Calculated properties

Within r2SCAN+rVV10, SnClF3 (#107) is found to have a magnetic moment of 0.00 μB/atom.

Within r2SCAN+rVV10, MgAl2Cl8 (#15) is found to have a magnetic moment of 0.00 μB/atom.

K2CdP2O7 (C2/c) was studied in DFT-r2SCAN, where its magnetic moment equals 0.00 μB/atom.

C15 LaOs2 was studied in DFT-PBE, where its magnetic moment equals 0.00 μB/atom.

Within DFT-r2SCAN, NaLuO2 (#5) is found to have a magnetic moment of 0.00 μB/atom.

SmPd2Si2 (I4/mmm) was studied in DFT-r2SCAN (remark: 4f moments left out), where its magnetic moment equals 0.00 μB/atom.

Within DFT-r2SCAN, Rb2ScAlGe2 (#115) is found to have a magnetic moment of 0.00 μB/atom.

Within r2SCAN+rVV10, Li3SbS4 (#215) is found to have a magnetic moment of 0.00 μB/atom.

Within DFT-r2SCAN, GdCu (#221) is found to have a magnetic moment of 0.00 μB/atom.

Mg3ZnGaTaO8 (R3m) was studied in DFT-r2SCAN, where its magnetic moment equals 0.00 μB/atom.

Within DFT-r2SCAN, K5Li15Si5O19(O2) (#1) is found to have a magnetic moment of 0.00 μB/atom.

Within DFT-PBEsol, LaIrSi3 (#107) is found to have a magnetic moment of 0.00 μB/atom.

nadorite (PbSbO2Cl) was studied in HSE06+D3, where its magnetic moment equals 0.00 μB/atom.

EuPb2Sb2 (#164) was studied in r2SCAN+rVV10 (remark: the magnetic order is undecided), where its magnetic moment equals 1.40 μB/atom.

Within DFT-r2SCAN, monoclinic AlNbO4 is found to have a magnetic moment of 0.00 μB/atom.

Within DFT-PBE, NaAuGe (Imm2) is found to have a magnetic moment of 0.00 μB/atom.

Re3Se4Br (P21/c) was studied in r2SCAN+rVV10, where its magnetic moment equals 0.00 μB/atom.

LaPtGe (#109) was studied in DFT-PBE, where its magnetic moment equals 0.00 μB/atom.

Within r2SCAN+rVV10, KSnBr3 (#148) is found to have a magnetic moment of 0.00 μB/atom.

Within DFT-r2SCAN, NaBH3 (#12) is found to have a magnetic moment of 0.00 μB/atom.

Within DFT-PBE, NbTcSb (#216) is found to have a magnetic moment of 0.00 μB/atom.

Within DFT-r2SCAN, YPt3Ge (#99) is found to have a magnetic moment of 0.00 μB/atom.

Rb2SnCl6 (#225) was studied in r2SCAN+rVV10, where its magnetic moment equals 0.00 μB/atom.

Sr2ZnF6 (Ccce) was studied in DFT-r2SCAN, where its magnetic moment equals 0.00 μB/atom.